{"formula": "amorphous SiO2 with 4.1 OH/nm²", "case": "reaction O-H* + Ru(tmm)(CO)3 → O-Ru(CO)3(tmm·H)* (Ru(tmm)(CO)3 = tricarbonyl(trimethylenemethane)ruthenium) at a full inhibitor layer of acetic acid (bound by AcOH + OH* → C2H3O2* + H2O; 3.4 per nm²), simulation cell cross-section 1.45 nm²", "xc": "r2SCAN+rVV10", "remark": "not checked against measurements; an unconfirmed saddle; one patch of a glass that a learned potential made; the slab has a lower form", "apparent activation energy relative to the separated reactants [eV]": 1.25, "activation barrier relative to the adsorbed state [eV]": 1.86, "inhibitor-induced shift in transition-state energy (inhibited minus uninhibited surface, each at its best site) [eV]": 1.08}
{"formula": "bare Ru(0001) surface", "case": "reaction [C3H8N]* + Hf(NMe2)4 → NMe2* + [C3H8N]Hf(NMe2)3* (Hf(NMe2)4 = tetrakis(dimethylamido)hafnium) at a full inhibitor layer of trimethylamine (bound by NMe3 → C3H8N* + ½ H2; 3.2 per nm²), less one molecule per cell,, simulation cell cross-section 1.57 nm²", "xc": "r2SCAN+rVV10", "remark": "not checked against measurements; from a constrained structure, not a true saddle", "apparent activation energy relative to the separated reactants [eV]": -0.12, "activation barrier relative to the adsorbed state [eV]": 0.97}
{"formula": "bare W(110)", "case": "reaction Mo(NtBu)2(NMe2)2 → Mo(NtBu)2(NMe2)* + NMe2* (Mo(NtBu)2(NMe2)2 = bis(tert-butylimido)bis(dimethylamido)molybdenum) at a full inhibitor layer of 3-hexyne (bound by hexyne → C6H9* + ½ H2; 3.4 per nm²), 1.48 nm² cell", "xc": "rev-vdW-DF2//r2SCAN+rVV10", "remark": "not checked against measurements; a higher saddle may lie on the way", "apparent activation energy relative to the separated reactants [eV]": 3.40, "inhibitor-induced shift in transition-state energy (inhibited minus uninhibited surface, each at its best site) [eV]": 8.15}
{"formula": "a-Si3N4 surface bearing 4.3 NH2 groups and 4.3 NH groups per nm²", "case": "reaction N-H* + HfCl4 → N-HfCl3* + HCl at a full inhibitor layer of acetylacetone (enol) (bound by Hacac + NH2* → C5H7O2* + NH3; 3.4 per nm²), less one molecule per cell,, simulation cell cross-section 1.16 nm²", "xc": "rev-vdW-DF2//r2SCAN+rVV10", "remark": "not checked against measurements; from a constrained structure, not a true saddle; its edge-sharing tetrahedra may be unusually reactive; one patch of a glass that a learned potential made; the slab has a lower form", "apparent activation energy relative to the separated reactants [eV]": 0.05, "activation barrier relative to the adsorbed state [eV]": 1.40, "inhibitor-induced shift in transition-state energy (inhibited minus uninhibited surface, each at its best site) [eV]": 1.12}